Al₂B₄As₃Sb₃ (P3m1, no. 156), at the lattice parameters of Ga₂B₄As₃Sb₃ by DFT (PBEsol) (remark: without LO-TO splitting) → highest phonon wavenumber at q = 0 (without LO–TO splitting) 652 cm^-1
AgIrS₂ (P-3m1, no. 164) by DFT (PBEsol) (remark: without LO-TO splitting) → highest phonon wavenumber at q = 0 (without LO–TO splitting) 322 cm^-1
ZnPSeS₂ (C2/m, no. 12) by HSE06+D3 (remark: without LO-TO splitting) → highest phonon wavenumber at q = 0 (without LO–TO splitting) 583 cm^-1
LiSr2AsO (P4/mmm) by DFT (PBEsol) (remark: without LO-TO splitting) → highest phonon wavenumber at q = 0 (without LO–TO splitting) 347 cm^-1
Mg₃HgSe₄ (P-43m, no. 215), under biaxial strain of +0.8% in the (111) plane by DFT (PBEsol) (remark: without LO-TO splitting) → highest phonon wavenumber at q = 0 (without LO–TO splitting) 291 cm^-1
TaNbWMo (I4/mmm, no. 139), under biaxial strain of -1% in the (001) plane by DFT (PBEsol) (remark: without LO-TO splitting) → highest phonon wavenumber at q = 0 (without LO–TO splitting) 254 cm^-1
Hf₃SnSe₅Te₃ (P3m1, no. 156) by r2SCAN+rVV10 (remark: without LO-TO splitting) → highest phonon wavenumber at q = 0 (without LO–TO splitting) 227 cm^-1
Si₇C (Pmm2, no. 25), -1.2% strain applied along the [010] axis by DFT (PBEsol) (remark: without LO-TO splitting) → highest phonon wavenumber at q = 0 (without LO–TO splitting) 706 cm^-1
LaZrCo2Pb2 (P-3m1) by HSEsol (remark: without LO-TO splitting) → highest phonon wavenumber at q = 0 (without LO–TO splitting) 231 cm^-1
CdAl4P4Te (R3m), +2% uniaxial strain along [11-20] by r2SCAN meta-GGA (remark: without LO-TO splitting) → highest phonon wavenumber at q = 0 (without LO–TO splitting) 450 cm^-1
InSn (P4/mmm, no. 123) by DFT (PBEsol) (remark: without LO-TO splitting) → highest phonon wavenumber at q = 0 (without LO–TO splitting) 97 cm^-1
D022 VAl3 (I4/mmm), +2.25% shear strain between [100] and [001] by r2SCAN meta-GGA (remark: without LO-TO splitting) → highest phonon wavenumber at q = 0 (without LO–TO splitting) 401 cm^-1
Cu₂SiO₄ (I-42d, no. 122), (001) in-plane biaxial strain of +1.6%, no out-of-plane cell relaxation by r2SCAN meta-GGA (remark: without LO-TO splitting) → highest phonon wavenumber at q = 0 (without LO–TO splitting) 870 cm^-1
Sn5S2Te3 (Cm) by PET-OMat-S (machine-learned potential) (remark: without LO-TO splitting) → highest phonon wavenumber at q = 0 (without LO–TO splitting) 209 cm^-1
B2 PtAl by DFT (PBEsol) (remark: without LO-TO splitting) → highest phonon wavenumber at q = 0 (without LO–TO splitting) 226 cm^-1
MnIrRhSn (Pmmm, no. 47) by DFT-LDA (remark: not the ground state; without LO-TO splitting) → highest phonon wavenumber at q = 0 (without LO–TO splitting) 240 cm^-1